A Zr_Ti center in TiTaAl₆ in Cmmm, orthorhombic (1 in 4) was studied in PET-MAD-S 1.6 (machine-learned potential), where its substitution energy E_sub equals -0.16 eV.

K₆Cl₅Br (110) in P2/m, monoclinic (11.8 Å film) was studied in HSE06, where its electron affinity χ equals 1.75 eV.